Compound  Space group  Case  Functional  Remark  Result  experiment
ZnLaAg$_2$  #166  -  SCAN+rVV10  -  cell volume per atom 22.1 Å³/atom  -
Y$_3$Cu$_2$Al  #123  -  DFT-r2SCAN  -  cell volume per atom 21.7 Å³/atom  -
MgCuAl  I4mm  on the lattice of MgZnAl  DFT-r2SCAN  -  average nearest-neighbour interatomic distance 2.681 angstrom; Cu-site bond length averaged over the 12 nearest neighbours 2.785 angstrom  -
ZnSnSe  P3m1  -  AM05  -  cell volume per atom 21.8 Å³/atom  -
ordered NbAs$_{0.25}$P$_{0.75}$  #25  -1.5% biaxial strain parallel to (001)  DFT-HSE06  -  minimum optical phonon frequency ω$_{min}$ at the Γ point (imaginary modes negative) 87.35 cm-1  -
VFePt$_2$  #123  -  DFT-PBEsol  doubtful  elastic constant C$_{12}$ 185.0 GPa; elastic constant C$_{13}$ 160.0 GPa; elastic constant C$_{33}$ 395.1 GPa; elastic constant C$_{44}$ 168.4 GPa; largest on-site spin moment 2.402 μB; Poisson's ratio ν$_H$ in the Hill approximation 0.248  -
rutile GeO$_2$  #136  -  DFT-r2SCAN  -  a-axis length 4.411 angstrom; c-axis lattice parameter 2.870 angstrom; ρ 6.223 g/cm^3; average nearest-neighbour interatomic distance 1.877 angstrom; average distance d$_{avg}$ from Ge to the 6 nearest atoms 1.888 angstrom  a = 4.395, c = 2.852 Å (argutite (tetragonal)), density = 6.239 g/cm³ (α, tetragonal, 293 K)
Ge$_3$N$_2$  #166  -  OFR2  -  electronic density of states near the Fermi level (within about 0.2 eV) 0.273 states/eV per atom  -
Y3MoO6  R-3  -  DFT-r2SCAN  doubtful  electron effective mass m* 1.55 m_e  -
Ti$_2$TaNbC$_4$  #10  -  DFT-r2SCAN  -  a-axis length 5.382 angstrom; b lattice parameter 3.119 angstrom; c-axis lattice parameter 5.397 angstrom; ρ 8.120 g/cm^3; average nearest-neighbour interatomic distance 2.192 angstrom; angle β between the conventional lattice vectors a and c 109.5 °  -
antiperovskite Co$_4$N  -  -  rSCAN  -  magnetization M 1.35 μB/atom  -
TiRhNi$_2$  #139  -  SCAN+rVV10  -  calculated E$_{gap}$ 0.00 eV  -